Simulation summary

Compound; Symmetry; System; Method; Result
Nb2Cr3Mo; R-3m; -0.5% biaxial strain in the (0001) plane; r²SCAN; "a 4.936 Å; c-axis length 12.43 Å; mass per unit volume 8.319 g/cc; ⟨dNN⟩ 2.619 Å; smallest first-neighbour distance of niobium 2.900 Å; maximum first-shell bond length around niobium 3.053 Å"
CuZnBa2; P4/mmm, no. 123; fixed Ba2AuCu cell; LDA; density of electronic states g(E) within roughly 0.2 eV on either side of the Fermi level 1.048 states/eV per atom
AlNbTiN; P-6m2, no. 187; -; PET-MAD-S 1.6 (machine-learned potential); lowest q = 0 optical phonon frequency ν_opt (minus sign if imaginary) 90.82 cm⁻¹
Hf3Ca2O8; C2/m, no. 12; -; r²SCAN+D3(BJ); "one-third of the trace of the high-frequency dielectric tensor 3.600; orientationally averaged refractive index in the long-wavelength limit 1.897"
PtNiRu2O8; Immm, no. 71; -; GGA-PBEsol; "speed of sound (longitudinal, polycrystalline) 6.657 km/s; transverse elastic wave velocity in the polycrystal 3.328 km/s; Debye temperature from elastic wave velocities 513.3 K"
Ag2Y3Lu; P4/mmm, no. 123; -; r²SCAN; room-temperature resistivity 44.4 μΩ cm
Cs2TlTaSe4; I-42m; -; r²SCAN+D3(BJ)-ATM; electron effective mass 1.01 m0
Al3PdIr2Zr3; P-62m, no. 189; -; GGA-PBEsol; "mass per unit volume 9.131 g/cc; ⟨dNN⟩ 2.656 Å; a 7.186 Å; c-axis length 3.438 Å; mean distance between the iridium site and the 9 closest atoms 2.748 Å"